formula	space group	theory	magnetic moment [Bohr magnetons per atom]
As3 Cu9 Ni2	Amm2	DFT (PBE)	0.00